Calculated properties

## cubic iridium (Fm-3m, No. 225), Ti_Ir + N_i defect complex, supercell of 108 sites, pair distance 3.22 Å, 2 shared host neighbours, N with 4 neighbouring Ir
DFT-r2SCAN results
minimum N-Ir distance: 1.90 Å